Simulation summary

* pyrrole adsorbed on α-cristobalite SiO2(101) with 2.4 OSiMe3 and 2.4 OH per nm², adsorbed without dissociation, 0.61/nm²: r2SCAN+rVV10 (remark: one of several forms of this termination) shortest hydrogen bond (N-H···O, from the adsorbate's H to the acceptor) 2.01 Å
* EtI adsorbed on hydroxylated α-Al2O3(0001), with 15.3 bridging OH per nm², adsorbed without dissociation, 0.73/nm²: r2SCAN+rVV10 shortest hydrogen bond (O-H···I, from the surface's H to the acceptor) 2.71 Å, largest change in I-C bond length on adsorption 0.010 Å, largest change in C-H bond length on adsorption 0.009 Å, largest change in C-C bond length on adsorption 0.000 Å
* SO2 adsorbed on Si(100)-(2×1), with one OH and one H on each dimer, and every OH on the same side of the row, coverage 0.85 per nm², intact: r2SCAN+rVV10 (remark: at best metastable, as a reacted form is lower in r2SCAN+rVV10) shortest hydrogen bond (O-H···O, from the surface's H to the acceptor) 1.90 Å, largest change in S-O bond length on adsorption 0.013 Å
* (3-aminopropyl)triethoxysilane adsorbed on TiN(111), with a full layer of NH in the places of the next N, coverage 0.68 per nm², intact: r2SCAN+rVV10 (remark: an idealized termination) shortest hydrogen bond (N-H···O, from the surface's H to the acceptor) 2.17 Å, largest change in Si-O bond length on adsorption 0.012 Å
* NH2 adsorbed on AlN(0001), with NH2 on three in four of the top Al atoms and NH3 on the rest, adsorbed without dissociation, 1.00/nm²: r2SCAN+rVV10 (remark: the slab has an unscreened polarization field) shortest hydrogen bond (N-H···N, from the surface's H to the acceptor) 2.33 Å, largest change in N-H bond length on adsorption -0.001 Å
* NO on the (0001) face of β-Si3N4 with surface densities of 6.0 nm⁻² F and 6.0 nm⁻² NH, adsorbed without dissociation, 0.67/nm²: r2SCAN+rVV10 shortest hydrogen bond (N-H···N, from the surface's H to the acceptor) 2.30 Å, largest change in N-O bond length on adsorption -0.002 Å
* SiMe3(NHSiMe3) adsorbed on hydroxylated anatase TiO2(001), with 4.7 terminal OH per nm², adsorbed without dissociation, 0.78/nm²: r2SCAN+rVV10 (remark: the real surface's reconstruction is left out) shortest hydrogen bond (O-H···N, from the surface's H to the acceptor) 1.64 Å, largest change in Si-N bond length on adsorption 0.042 Å, largest change in Si-C bond length on adsorption -0.014 Å, largest change in N-H bond length on adsorption 0.011 Å
* HCl adsorbed on fluorinated MgO(111), with 13.1 bridging F per nm², adsorbed without dissociation, 1.09/nm²: r2SCAN+rVV10 shortest hydrogen bond (Cl-H···F, from the adsorbate's H to the acceptor) 2.08 Å, largest change in Cl-H bond length on adsorption 0.005 Å
* N2 on Si0.5Ge0.5(100) where every dimer has OH on its Si atom and H on its Ge atom, these alternating sides along the row, adsorbed without dissociation, 0.82/nm²: r2SCAN+rVV10 (remark: one random arrangement of the alloy) shortest hydrogen bond (O-H···N, from the surface's H to the acceptor) 2.15 Å, largest change in N-N bond length on adsorption 0.000 Å